Computed values

Calculations on a sheet of Pt1 Se4 Zr1 in C2/m (1L) with DFT (LDA) yield an EA of 4.93 eV.